Computed values

Task: estimate the DFT (r2SCAN) result for TiFeBe4 (#187) (without spin polarization).
Answer: ρ_calc 3.88 g/cc, crystal binding energy relative to isolated atoms 4.20 eV per atom and density of states at the Fermi level 0.33 per eV per atom

Q: What does DFT (r2SCAN) give for MnPtO3 (#161)?
A: The ρ_calc is 8.97 g/cc and the crystal binding energy relative to isolated atoms is 4.61 eV per atom.

Task: estimate the r²SCAN+rVV10 result for AtIBr (#2).
Answer: ρ_calc 5.24 g/cc

Q: What does DFT (r2SCAN) give for LaRhH6 (#166)?
A: The ρ_calc is 5.37 g/cc and the crystal binding energy relative to isolated atoms is 3.38 eV per atom.

Q: What does DFT (r2SCAN) give for AlHTe (#198)?
A: The ρ_calc is 3.58 g/cc, the decomposition energy ΔE_d (compound minus competing phases) is 62 meV atom⁻¹ and the crystal binding energy relative to isolated atoms is 3.01 eV per atom.

Task: estimate the r²SCAN+U result for LiCoPO4 (Cmcm).
Answer: ρ_calc 3.89 g/cc and decomposition energy ΔE_d (compound minus competing phases) -4 meV atom⁻¹

Q: What does DFT (r2SCAN) give for Na2PO3 (#162)?
A: The ρ_calc is 2.90 g/cc, the decomposition energy ΔE_d (compound minus competing phases) is 7 meV atom⁻¹ and the crystal binding energy relative to isolated atoms is 4.65 eV per atom.

Task: estimate the DFT (r2SCAN) result for K8GdBi (#129).
Answer: ρ_calc 1.71 g/cc, decomposition energy ΔE_d (compound minus competing phases) 38 meV atom⁻¹, crystal binding energy relative to isolated atoms 1.50 eV per atom and density of states at the Fermi level 0.56 per eV per atom

Q: What does r²SCAN+rVV10 give for RbK2Au3Bi2 (#166)?
A: The ρ_calc is 7.91 g/cc and the crystal binding energy relative to isolated atoms is 2.82 eV per atom.

Q: What does r²SCAN+rVV10 give for tetragonal rubidium calcium trifluoride?
A: The ρ_calc is 3.53 g/cc, the decomposition energy ΔE_d (compound minus competing phases) is -10 meV atom⁻¹ and the crystal binding energy relative to isolated atoms is 4.90 eV per atom.
When RbCaF3 (cubic perovskite, Pm-3m) is measured, the density is 3.429 g/cm³ (298 K, X-ray density).

Q: What does r²SCAN+rVV10 give for CsRbSc2Br6 (#187)?
A: The ρ_calc is 4.15 g/cc, the decomposition energy ΔE_d (compound minus competing phases) is 3 meV atom⁻¹, the crystal binding energy relative to isolated atoms is 3.81 eV per atom and the density of states at the Fermi level is 0.12 per eV per atom.

Task: estimate the DFT (r2SCAN) result for UAu2Bi7 (C2/m).
Answer: ρ_calc 10.60 g/cc, decomposition energy ΔE_d (compound minus competing phases) 38 meV atom⁻¹, crystal binding energy relative to isolated atoms 2.93 eV per atom and density of states at the Fermi level 0.40 per eV per atom

Task: estimate the DFT (r2SCAN) result for SrLu3Ni2Ge6 (#191).
Answer: ρ_calc 8.20 g/cc, crystal binding energy relative to isolated atoms 4.63 eV per atom and density of states at the Fermi level 0.263 per eV per atom

Q: What does DFT (r2SCAN) give for K3CuC4 (R-3m)?
A: The ρ_calc is 2.00 g/cc, the decomposition energy ΔE_d (compound minus competing phases) is 234 meV atom⁻¹ and the crystal binding energy relative to isolated atoms is 4.41 eV per atom.

Task: estimate the DFT (r2SCAN) result for AgBSe2 (I-42d).
Answer: ρ_calc 6.01 g/cc

Task: estimate the DFT (PBE) result for ScAu2In (#225).
Answer: ρ_calc 11.71 g/cc, decomposition energy ΔE_d (compound minus competing phases) 8 meV atom⁻¹, crystal binding energy relative to isolated atoms 3.76 eV per atom and density of states at the Fermi level 0.47 per eV per atom